clean TiN(100) surface, reaction Mo(CO)6 → Mo(CO)5* + CO* at a full inhibitor layer of hexafluoroacetylacetone (enol) (bound by Hhfac → C5HO2F6* + ½ H2; 2.8 per nm²), surface cell area 1.78 nm² by optB88-vdW//r²SCAN+rVV10 (remark: not checked against measurements; from a constrained structure, not a true saddle) → E_TS − E(separated reactants) 4.53 eV, change in transition-state energy on inhibition, inhibited minus uninhibited, most favourable site on each surface 5.35 eV
bare cubic TaN(100), distorted, reaction Ru(EtCp)(dmpd) → Ru(EtCp)* + dmpd* (Ru(EtCp)(dmpd) = (2,4-dimethylpentadienyl)(ethylcyclopentadienyl)ruthenium), surface cell area 1.54 nm² by optB88-vdW//r²SCAN+rVV10 (remark: not checked against measurements; its electronic state is in doubt; the ideal slab's distortion is peculiar to this cell) → energy change of reaction from isolated reactants to adsorbed products -3.51 eV
bare W-terminated (0001) WC, HfCl4 adsorbed on a full inhibitor layer of (dimethylamino)trimethylsilane (bound by SiMe3(NMe2) → SiC4H12N* + CH3*; 1.1 per nm²), surface cell area 0.88 nm² by transition-state theory on r²SCAN+rVV10 (remark: not checked against measurements; with estimated vibrations) → activation energy for molecular desorption from the Arrhenius equation at 250 °C 1.74 eV, log10 of the attempt frequency for molecular desorption in s⁻¹ at 250 °C 17.5, log10 k_des (k_des in s⁻¹) for desorption of the intact molecule at 150 °C -3.3, log10 k_des (k_des in s⁻¹) for desorption of the intact molecule at 250 °C 0.7, log10 k_des (k_des in s⁻¹) for desorption of the intact molecule at 350 °C 3.4
wurtzite ZnO(0001) surface hydroxylated with 5.6 OH/nm² at bridging sites, reaction Mo(CO)6 → Mo(CO)5* + CO, at a gas pressure of 10 Pa, in a 1.08 nm² simulation cell by transition-state theory on rev-vdW-DF2//r²SCAN+rVV10 (remark: this method missed its lab check on sticking probabilities; the polar slab has an unscreened field) → log10 of the site-normalised net rate (s⁻¹) at 150 °C, parallel reactions not considered -7.6, log10 of the site-normalised net rate (s⁻¹) at 250 °C, parallel reactions not considered -6.1, log10 of the site-normalised net rate (s⁻¹) at 350 °C, parallel reactions not considered -5.1, log10 of the site-normalised net rate (s⁻¹) at 450 °C, parallel reactions not considered -4.3
bare copper(111), reaction C2H2N3* + H2 → triazole + H* at a full inhibitor layer of 1,2,4-triazole (bound by triazole → C2H2N3* + ½ H2; 5.4 per nm²), at a gas pressure of 10 Pa, in a 1.48 nm² simulation cell by transition-state theory on optB88-vdW//r²SCAN+rVV10 (remark: r2SCAN+rVV10 missed its lab check on layers' densities and losses; a higher saddle may lie on the way; a lower path may exist; an unconfirmed saddle; the loss may only thin the layer; with estimated vibrations) → log10 of the site-normalised net rate (s⁻¹) at 150 °C, parallel reactions not considered -9.2, log10 of the site-normalised net rate (s⁻¹) at 250 °C, parallel reactions not considered -6.7, log10 of the site-normalised net rate (s⁻¹) at 350 °C, parallel reactions not considered -5.0, log10 of the site-normalised net rate (s⁻¹) at 450 °C, parallel reactions not considered -3.7
bare ruthenium(0001), tetrakis(dimethylamido)hafnium adsorbed on a full inhibitor layer of (dimethylamino)dimethyl(octyl)silane (bound by SiMe2(nOct)(NMe2) → SiC12H28N* + ½ H2; 1.9 per nm²), surface cell area 1.57 nm² by transition-state theory on r²SCAN+rVV10 (remark: not checked against measurements; may include the layer's own decomposition; with estimated vibrations) → log10 of the attempt frequency for molecular desorption in s⁻¹ at 250 °C 19.1
bare tungsten(110), reaction [C4H9S]* + AlMe2(OiPr) → Me* + [C4H9S]AlMe(OiPr) (AlMe2(OiPr) = isopropoxodimethylaluminium) at a full inhibitor layer of butanethiol (bound by BuSH → C4H9S* + ½ H2; 6.1 per nm²), at a gas pressure of 10 Pa, in a 1.48 nm² simulation cell by transition-state theory on optB88-vdW//r²SCAN+rVV10 (remark: not checked against measurements; an inhibitor lifts off the surface, over an unknown barrier; from a constrained structure, not a true saddle; the final products' energy is unknown; with estimated vibrations) → log10 of the site-normalised net rate (s⁻¹) at 150 °C, parallel reactions not considered -39.3, log10 of the site-normalised net rate (s⁻¹) at 250 °C, parallel reactions not considered -32.3, log10 of the site-normalised net rate (s⁻¹) at 350 °C, parallel reactions not considered -27.6
amorphous HfO2 with 6.7 OH per nm², reaction O-[C3H9Si]* + GaCl3 → O-GaCl2* + [C3H9Si]Cl at a full inhibitor layer of (dimethylamino)trimethylsilane (bound by SiMe3(NMe2) + H* → SiC3H9* + C2H7N; 2.5 per nm²), 1.19 nm² cell, gas at 10 Pa by transition-state theory on optB88-vdW//r²SCAN+rVV10 (remark: not checked against measurements; one patch of a glass that a learned potential made; with estimated vibrations) → log10 of the first-order rate constant for reaction of the adsorbed species, in s⁻¹, at 250 °C -5.3
amorphous MoO3 with 4.1 OH per nm² (a model of molybdenum's native oxide), carrying the product of O-H* + Ru(EtCp)2 → O-Ru(EtCp)* + EtCpH, reaction Ru(EtCp)* + H2 → RuH(EtCp)* + H* (with that H on an atom that held the fragment), at a gas pressure of 10 Pa, in a 1.46 nm² simulation cell by transition-state theory on optB88-vdW//r²SCAN+rVV10 (remark: not checked against measurements; from a constrained structure, not a true saddle; its electronic state is in doubt; one patch of a glass that a learned potential made; the product can fall back, so it assumes a further step that takes 1 s; the reference surface relaxed to a lower form; with estimated vibrations) → log10 of the site-normalised net rate (s⁻¹) at 150 °C, parallel reactions not considered -12.4, log10 of the site-normalised net rate (s⁻¹) at 250 °C, parallel reactions not considered -12.0, log10 of the site-normalised net rate (s⁻¹) at 350 °C, parallel reactions not considered -11.7, log10 of the site-normalised net rate (s⁻¹) at 450 °C, parallel reactions not considered -11.5
amorphous Si3N4 with 4.3 NH2 and 4.3 NH per nm², Mo(C6H6)2 adsorbed on a full inhibitor layer of acetylacetone (enol) (bound by Hacac + NH2* → C5H7O2* + NH3; 3.4 per nm²), less one molecule per cell,, 1.16 nm² cell by transition-state theory on r²SCAN+rVV10 (remark: not checked against measurements; a structure isn't fully relaxed; one patch of a glass that a learned potential made; the slab has a lower form; with estimated vibrations) → activation energy for molecular desorption from the Arrhenius equation at 250 °C 0.58 eV, log10 of the attempt frequency for molecular desorption in s⁻¹ at 250 °C 16.4, log10 k_des (k_des in s⁻¹) for desorption of the intact molecule at 150 °C 9.5, log10 k_des (k_des in s⁻¹) for desorption of the intact molecule at 250 °C 10.9, log10 k_des (k_des in s⁻¹) for desorption of the intact molecule at 350 °C 11.8
wz-CoO(0001) with 5.7 bridging OH nm⁻², as a model of the native oxide on cobalt, reaction Mo(C6H6)2 → Mo(C6H6)* + C6H6, at a gas pressure of 10 Pa, in a 1.40 nm² simulation cell by transition-state theory on r²SCAN+rVV10 (remark: this method missed its lab check on sticking probabilities; a lower path may exist) → E_a(from adsorbed state, 250 °C) in the Arrhenius rate law 0.95 eV, log10 A (s⁻¹), reaction from the adsorbed state, 250 °C 12.9, log10 of the first-order rate constant for reaction of the adsorbed species, in s⁻¹, at 250 °C 3.7, log10 of the backward rate constant (s⁻¹) at 250 °C 6.4
Cu2O(100) slab with 5.6 bridge-bonded OH per nm² (native Cu oxide model), reaction C2H5O* + H2O → EtOH + OH* at a full inhibitor layer of ethanol (bound by EtOH + OH* → C2H5O* + H2O; 5.6 per nm²), surface cell area 1.43 nm² by r²SCAN+rVV10 → H–O separation at the saddle point for the bond that forms 1.45 Å, O–Cu separation at the saddle point for the bond that forms 2.14 Å, O–H separation at the saddle point for the bond that breaks 1.04 Å, O-Cu interatomic distance at the TS geometry (shorter of two bonds broken in the reaction) 1.84 Å, longer of the two scissile O–Cu bond lengths in the TS geometry 2.23 Å, lower limit of the transition-state imaginary frequency 106 1/cm
hydrogen-terminated silicon (110) surface with one H atom on each topmost Si, methoxo(methyl)bis(methylcyclopentadienyl)hafnium adsorbed, surface cell area 1.25 nm² by transition-state theory on r²SCAN+rVV10 (remark: not checked against measurements) → log10 k_des (k_des in s⁻¹) for desorption of the intact molecule at 150 °C 12.6
bare β-Mo2N(001) versus amorphous SiO2 with 4.1 OH per nm², initial uptake of HfCl4 with no inhibitor, precursor at 10 Pa by transition-state theory on optB88-vdW//r²SCAN+rVV10 (no better than guessing on published processes) (remark: r2SCAN+rVV10 missed its lab check on sticking probabilities; first steps on ideal surfaces, not a film's selectivity; one patch of a glass that a learned potential made; the slab has a lower form; this approach missed its lab check on selectivity; uptake on Mo2N(001) may be too high) → decimal log of the ratio of uptake rates on Mo2N(001) and on SiO2 at 150 °C 0.0, decimal log of the ratio of uptake rates on Mo2N(001) and on SiO2 at 250 °C 0.0, decimal log of the ratio of uptake rates on Mo2N(001) and on SiO2 at 350 °C 0.1
amorphous SiO2 with 4.1 OH/nm², reaction O-H* + RuCpEt(CO)2 → O-Ru(C5H5)(CO)2* + C2H6 (RuCpEt(CO)2 = dicarbonyl(cyclopentadienyl)(ethyl)ruthenium) at a full inhibitor layer of acetic acid (bound by AcOH + OH* → C2H3O2* + H2O; 3.4 per nm²), surface cell area 1.45 nm² by HSE06-D3(BJ)//r²SCAN+rVV10 (remark: not checked against measurements; a higher saddle may lie on the way; a spectator ligand has slipped on or left its metal; an unconfirmed saddle; one patch of a glass that a learned potential made; the slab has a lower form) → E_TS − E(separated reactants) 2.80 eV, energy barrier with respect to the adsorbed state 3.56 eV, change in transition-state energy on inhibition, inhibited minus uninhibited, most favourable site on each surface 2.74 eV
amorphous WO3 with 4.1 OH per nm² (a model of tungsten's native oxide), carrying the product of Mo(C6H6)2 → Mo(C6H6)* + C6H6, reaction Mo(C6H6)* + H2 → MoH(C6H6·H)*, surface cell area 1.46 nm² by r²SCAN+rVV10 (remark: not checked against measurements; one patch of a glass that a learned potential made; the path runs on past a lower product; the precursor's own reaction is doubtful; the reference surface relaxed to a lower form; the surface rearranged as it relaxed) → energy change of reaction from isolated reactants to adsorbed products 0.83 eV